Computed values

DFT-r2SCAN gives BaBiPt in No. 187 a bulk modulus K of 54 GPa.